DFT results

We ran HSE06 on tetragonal Au4CuGaAs in P4/mmm, #123 (remark: doubtful: it relaxed to a cell whose proportions differ from the given one's by over 8%) and found that its formation energy is 0.00 eV per atom.
We ran PET-OMat-S (machine-learned potential) on Sn3Si2C3 in Fmm2 and found that its formation energy is 0.60 eV per atom.
We ran PBEsol on monoclinic BaCaS4 in P2/c, #13 and found that its bulk modulus is 43 GPa.
When cubic VAg3 in Pm-3m, #221 is calculated with r2SCAN+rVV10, the density of states within about 0.2 eV of the Fermi level is 0.514 states/eV per atom, the mean Fermi velocity is 3.843 10⁵ m/s, the spin polarisation near the Fermi level is 25.44 % and the largest spin moment on one atom is 2.985 μB.
We ran LDA on Li4Sr3Ge2N6 in C2/m and found that its calculated band gap is 2.24 eV.
When orthorhombic RhCuAl6 in Cmmm, #65 is calculated with r²SCAN, the volume is 14.7 Å³ per atom.
We ran MS2 on cubic NbRu3B in Pm-3m, #221 and found that its calculated band gap is 0.00 eV.
When rhombohedral LaNiZnGe in R3m, #160 is calculated with PBEsol (remark: without LO-TO splitting), the highest zone-center phonon is 246 cm⁻¹.
When monoclinic Pb5SeTe4 in C2/m, #12 is calculated with GFN1-xTB (tight binding) (remark: without LO-TO splitting), the highest zone-center phonon is 162 cm⁻¹.
We ran r2SCAN+D3(BJ)-ATM on tetragonal CuAl3P2Se2 in P-4m2, #115 (+2% biaxial strain parallel to (001)) (remark: doubtful) and found that its static dielectric constant is 9.3.
We ran SevenNet-0+D3(BJ) (machine-learned potential) on orthorhombic InPO4 in C2221, #20 and found that its shear modulus (Hill average) is 9.63 GPa, its Young's modulus (Hill average) is 23.89 GPa, its energy relative to the I41/amd structure is 91.63 meV/atom, its Poisson's ratio (Hill average) is 0.240, its longitudinal speed of sound in a polycrystal is 2.707 km/s and its transverse speed of sound in a polycrystal is 1.583 km/s.
We ran HSE06 on tetragonal RuIn3 in P42/mnm, #136 (+3.6% shear, axes [001] and [110]) and found that its calculated smallest direct gap is 1.041 eV.
When InAlBP3 in P3m1 (on the lattice of InAlBAs3) is calculated with r²SCAN, the mean distance to the nearest neighbour is 2.293 Å and the mean distance from the P site to its first shell of neighbours is 2.417 Å.
When CsKBr2 in R-3m (at 3 GPa) is calculated with BLYP+D3 (remark: without LO-TO splitting), the highest zone-center phonon is 143 cm⁻¹.
We ran r²SCAN on cubic Ba2HfMnO6 in Fm-3m, #225 (remark: not the ground state) and found that its calculated band gap is 2.12 eV.
When trigonal AuNiSb2 in P-3m1, #164 is calculated with PBEsol (remark: without LO-TO splitting), the highest zone-center phonon is 202 cm⁻¹.